According to PET-OMat-S (machine-learned potential), Ni2SnPb7 (space group No. 5) (remark: doubtful: the cell and its end members may not have kept one structure) has a ΔE_mix vs. I4/mmm NiSn4 and I4/mmm NiPb4 of -1.183 meV atom⁻¹.

According to GGA-PBEsol, NiSn2Pb2 (space group No. 71) (remark: doubtful: the cell and its end members may not have kept one structure) has a ΔE_mix vs. I4/mmm NiSn4 and I4/mmm NiPb4 of -0.076 meV atom⁻¹.